crystal & system & method & remark & result \\
\hline
rearranged form of bare monoclinic HfO2(001), after adsorbing 5.7 HBr per nm² & reaction HBr(g) → HBr(surface, split or whole), 1.05 nm² cell & r2SCAN+rVV10 & not checked against measurements; a rebuilt layer, which a real surface needn't reach & cumulative average reaction energy up to this coverage, starting from zero -1.78 eV; average reaction energy from 2.8 per nm² to this coverage -1.39 eV \\
α-cristobalite SiO$_{2}$(101) with 4.9 × 10^14 cm⁻² single silanols, after adsorbing 1.2 × 10^14 cm⁻² HCl & reaction HCl(g) → HCl(surface, split or whole), surface area of 1.63 nm² per cell & rev-vdW-DF2//r2SCAN+rVV10 & not checked against measurements & cumulative average reaction energy up to this coverage, starting from zero -0.49 eV; average reaction energy from 0.6 per nm² to this coverage -0.53 eV \\
O/Cu(100) with 15.8 O atoms nm⁻² adsorbed on the originally clean surface & reaction 1/2 O2(g) → O(surface), surface area of 1.01 nm² per cell & rev-vdW-DF2//r2SCAN+rVV10 & r2SCAN+rVV10 missed its lab check; a rebuilt layer, which a real surface needn't reach; r2SCAN+rVV10's magnetism here may be an artefact & cumulative average reaction energy up to this coverage, starting from zero -1.43 eV; average reaction energy from 11.8 per nm² to this coverage -1.07 eV \\
Cl/Al(110) with 8.9 Cl atoms nm⁻² adsorbed on the originally clean surface & reaction HCl(g) → Cl(surface) + 1/2 H2(g), surface area of 0.90 nm² per cell & r2SCAN+rVV10 & this method missed its lab check; a rebuilt layer, which a real surface needn't reach & cumulative average reaction energy up to this coverage, starting from zero -1.51 eV \\